Relaxed structures from a DFT study of O on S's site next to Ti on Mo's site in MoS2 (P63/mmc); 2H polytype, at the measured lattice

They can include metastable forms, forms that only their symmetry keeps from distorting, and reference structures, such as a clean host or a free molecule. Many lattices were held, and may come from another functional. Learned potentials proposed many of the starting structures, and made any amorphous part.

A supercell with the defect (39 Mo, 1 O, 79 S and 1 Ti atoms), relaxed in r2SCAN:
120
Lattice="12.676 0 0 1.5845 -2.7444 -12.324 1.5845 13.7222 0" pbc="T T T"
S 6.276 -1.833 -10.785
S 9.477 -1.839 -10.81
S 12.697 -1.834 -10.784
S 4.714 0.859 -10.786
S 7.91 0.91 -10.812
S 11.104 0.911 -10.812
S 14.282 0.908 -10.784
S 3.172 3.684 -10.81
S 6.324 3.652 -10.811
S 9.5 3.66 -10.815
S 12.677 3.69 -10.812
S 4.751 6.429 -10.81
S 7.909 6.41 -10.811
S 11.078 6.415 -10.812
S 14.266 6.44 -10.81
S 9.482 9.15 -10.806
S 12.66 9.148 -10.807
S 3.201 9.222 -10.786
S 6.31 9.196 -10.783
O 3.167 -1.826 -10.239
Mo 7.9 -0.915 -9.259
Mo 11.07 -0.929 -9.268
Mo 6.321 1.814 -9.26
Mo 9.511 1.824 -9.267
Mo 3.172 1.858 -9.251
Mo 12.683 1.86 -9.267
Mo 4.752 4.593 -9.26
Mo 7.914 4.573 -9.263
Mo 11.081 4.586 -9.263
Mo 14.263 4.605 -9.261
Mo 6.331 7.331 -9.254
Mo 9.494 7.322 -9.256
Mo 12.664 7.326 -9.258
Mo 3.176 7.358 -9.256
Mo 11.071 10.057 -9.256
Mo 14.242 10.059 -9.25
Ti 1.671 -0.959 -9.245
Mo 4.7 -0.961 -9.195
Mo 4.77 10.137 -9.194
Mo 7.912 10.066 -9.236
S 1.582 0.928 -7.729
S 4.744 0.907 -7.699
S 7.919 0.918 -7.713
S 11.103 0.911 -7.726
S 3.169 3.691 -7.705
S 6.33 3.654 -7.712
S 9.501 3.656 -7.714
S 12.674 3.686 -7.716
S 4.749 6.42 -7.705
S 7.911 6.399 -7.705
S 11.079 6.407 -7.705
S 14.262 6.433 -7.707
S 6.329 9.145 -7.686
S 9.498 9.142 -7.692
S 12.655 9.145 -7.701
S 3.174 9.174 -7.695
S 7.917 11.902 -7.688
S 11.07 11.891 -7.713
S 14.25 11.899 -7.729
S 4.766 11.89 -7.545
S 1.581 -0.915 -4.631
S 4.754 -0.914 -4.628
S 7.921 -0.915 -4.632
S 11.092 -0.917 -4.635
S 3.168 1.829 -4.636
S 6.336 1.829 -4.633
S 9.507 1.828 -4.635
S 12.676 1.829 -4.637
S 1.584 4.573 -4.635
S 4.753 4.573 -4.634
S 7.922 4.573 -4.634
S 11.092 4.572 -4.635
S 3.169 7.32 -4.633
S 6.337 7.319 -4.633
S 9.506 7.318 -4.634
S 12.676 7.319 -4.634
S 4.752 10.062 -4.63
S 7.92 10.065 -4.631
S 11.091 10.064 -4.633
S 14.26 10.065 -4.633
Mo 1.582 0.916 -3.081
Mo 4.75 0.916 -3.077
Mo 7.922 0.915 -3.079
Mo 11.092 0.914 -3.08
Mo 3.167 3.658 -3.079
Mo 6.337 3.658 -3.079
Mo 9.507 3.658 -3.08
Mo 12.676 3.657 -3.081
Mo 1.583 6.402 -3.081
Mo 4.752 6.402 -3.079
Mo 7.921 6.402 -3.079
Mo 11.09 6.402 -3.081
Mo 3.167 9.148 -3.077
Mo 6.336 9.148 -3.077
Mo 9.505 9.147 -3.079
Mo 12.675 9.148 -3.079
Mo 4.751 11.894 -3.078
Mo 7.921 11.893 -3.075
Mo 11.091 11.894 -3.078
Mo 14.259 11.894 -3.076
S 3.163 1.829 -1.523
S 6.336 1.829 -1.524
S 9.508 1.828 -1.525
S 12.677 1.828 -1.525
S 1.582 4.572 -1.525
S 4.75 4.572 -1.525
S 7.923 4.572 -1.526
S 11.092 4.572 -1.525
S 3.167 7.316 -1.526
S 6.336 7.316 -1.525
S 9.506 7.316 -1.526
S 12.674 7.316 -1.527
S 1.582 10.064 -1.524
S 4.75 10.064 -1.523
S 7.921 10.061 -1.524
S 11.09 10.062 -1.526
S 3.167 12.812 -1.523
S 6.333 12.809 -1.521
S 9.507 12.809 -1.523
S 12.674 12.81 -1.523
